DFT results

r2SCAN+rVV10//rev-vdW-DF2 predicts that atomic N coadsorbed with 2.9 preadsorbed CH2CHCH2 per nm² on Ru(0001) (lateral cell area: 1.02 nm²) (remark: the same calculation in rev-vdW-DF2 missed its lab check on clean surfaces) has a formation energy (against NH3(g) and H2(g)) of -0.37 eV and a change in adsorption energy from the clean surface (positive if weaker) of 0.01 eV.
r2SCAN+rVV10//rev-vdW-DF2 gives Ir(100) with adsorbed CHC(CF3)O (remark: the same calculation in rev-vdW-DF2 missed its lab check) a formation energy (against CH4(g), H2O(g), HF(g) and H2(g)) of 4.13 eV.
RPBE//rev-vdW-DF2 predicts that Rh(100) with adsorbed Rh(C2H4)2 (remark: the same calculation in rev-vdW-DF2 missed its lab check) has a formation energy (against Rh(s), CH4(g) and H2(g)) of 4.04 eV.